1. ZrSn₂GeSi₂N₈ (Pm): DFT (LDA) volume 13.2 Å³ per atom
2. AlTaO4, (001) film, about 10 Å thick, with Te for the outermost O: optB88-vdW VBM depth below vacuum 4.59 eV
3. YAlN2 (P3m1): DFT-PBEsol lattice constant a 3.444 Å, lattice parameter c 10.91 Å, crystallographic density Dx 4.262 g/cm3, nearest-neighbor distance averaged over all atoms 1.999 Å, shortest interatomic distance 1.866 Å
4. Al₃NPAs (P3m1): HSEsol computed energy separation between the highest filled and lowest empty states 0.065 eV
5. NaKH₂ (P4/mmm): DFT-PBEsol elastic tensor component C44 13.83 GPa, Poisson's ratio (Voigt–Reuss–Hill average) 0.197, polycrystalline longitudinal sound velocity 5.046 km/s, shear sound speed (polycrystalline) 3.099 km/s, ΘD (elastic) 388.3 K
6. (101)-oriented phi-AgIn₂ surface (I4/mcm), film thickness 13.4 Å: DFT-r2SCAN (remark: doubtful) electronic DOS in a window of about ±0.2 eV centered on the Fermi energy 0.363 states/eV per atom
7. (0001)-oriented W₄Mo surface (R3̄m), film thickness 9.1 Å: PET-OMat-S (machine-learned potential) surface energy per unit area 3.59 J/m²
8. (110)-oriented PtNiZn₂ surface (Pmmm), film thickness 10.7 Å: vdW-DF-cx (remark: doubtful: it includes the strain energy of another functional's geometry) surface energy per unit area 2.11 J/m²
9. GaBP2 (P3m1): DFT-PBE lattice constant a 3.526 Å, lattice parameter c 5.960 Å, crystallographic density Dx 3.687 g/cm3, nearest-neighbor distance averaged over all atoms 2.091 Å, shortest interatomic distance 1.985 Å
10. (010)-oriented copper diselenide surface (Pnnm), film thickness 18.7 Å: r²SCAN+rVV10 vacuum work function 5.27 eV
11. BO₂N (Pmm2): PBE+D4 computed energy gap 0.33 eV
12. (112̄0)-oriented silver bifluoride surface (R3̄m), film thickness 7.4 Å: HSE06@PBE computed energy gap 3.92 eV
13. (112̄0)-oriented molybdenum phosphide surface (P6̄m2), film thickness 6.4 Å: DFT-PBE electronic DOS in a window of about ±0.2 eV centered on the Fermi energy 0.751 states/eV per atom
14. AgCuAl₂ (P4mm): DFT (LDA) electronic DOS in a window of about ±0.4 eV centered on the Fermi energy 0.369 states/eV per atom
15. cadmium indium selenide (P4̄2m), Ga substituting for Cd, sublattice concentration 1/4: DFT-PBEsol ΔE_sub 0.58 eV
16. Zr4N4Cl3I, sheet: DFT-PBE hole effective mass (harmonic mean over directions) 0.486 m_0
17. (110)-oriented Ti₂AuCu surface (P4mm), film thickness 4.5 Å: DFT-PBE computed energy gap 0.00 eV
18. In₃AsSb₂ (Imm2), S substituting for Sb (site 1 of 2), -0.75% biaxial strain in the (100) plane (cubic {110}), 10% S substitution: DFT-PBEsol lattice constant a 4.486 Å, lattice parameter b 4.518 Å, lattice parameter c 18.93 Å, average of the 4 shortest interatomic distances from the doping site 2.666 Å, ΔV/V (per-atom volumes) -0.620 %
19. Nb₆AlAs (Pm3̄), P substituting for As, sublattice concentration 1/4: SevenNet-0 (machine-learned potential) ΔE_sub -0.30 eV
20. In₃As₂Sb (P3m1), Si substituting for Sb, sublattice concentration 1/4: DFT-r2SCAN ΔE_sub 1.08 eV
21. CdHgSSe (R3m), neutral Cd interstitial, 28-atom cell: DFT-PBEsol largest displacement of a host atom 1.190 Å
22. TaSiC₂ (P3m1), P substituting for C (site 3 of 6), sublattice concentration 1/18: DFT-PBE (remark: doubtful: it includes the strain energy of another functional's geometry) ΔE_sub 0.68 eV
23. Au₅CuSn₆ (R3̄), neutral N interstitial, vs. pure elements, 24 atoms/cell: PET-OMAD-S (machine-learned potential) energy of formation 1.64 eV
24. SrI2 (Pnma): DFT-PBE ΔHf -1.86 eV/atom; vs measured: SrI2 (SrI2 type): formation enthalpy -561 kJ/mol
25. C15 ZrV₂, neutral Zr-on-vanadium antisite defect, 24-atom host supercell: DFT-r2SCAN average outward displacement of the defect's nearest neighbors 0.160 Å, largest displacement of a host atom 0.167 Å
26. (100)-oriented ThCo₂Sn₂ surface (P4/nmm), film thickness 6.6 Å: SevenNet-l3i5 (machine-learned potential) surface energy per unit area 1.13 J/m²
27. Si2GeSn (P3m1): DFT (LDA) electronic DOS in a window of about ±0.4 eV centered on the Fermi energy 0.138 states/eV per atom
28. (110)-oriented Ga₂SbBi surface (I4̄2d), film thickness 4.5 Å: DFT-PBE electron affinity 3.83 eV
29. GeO2, (101) film, about 7 Å thick, with S for the outermost O: DFT (LDA) electron affinity 5.37 eV
30. (110)-oriented rock-salt barium sulfide surface, film thickness 6.8 Å: DFT-PBE nearest-neighbor distance averaged over all atoms 3.145 Å, slab thickness between the outermost nuclei 4.378 Å, shortest interatomic distance 3.130 Å
31. TiMoAl₆ (P1̄): DFT-PBE lattice constant a 3.803 Å, lattice parameter b 5.027 Å, lattice parameter c 7.400 Å, crystallographic density Dx 4.103 g/cm3, nearest-neighbor distance averaged over all atoms 2.696 Å, average nearest-neighbor distance around Ti (CN = 12) 2.800 Å
32. Ge (Ia-3), (110) surface, 5.0 Å film, hydrogen-capped: DFT-PBE slab thickness between the outermost non-H nuclei 4.773 Å, shortest distance between non-H atoms 2.434 Å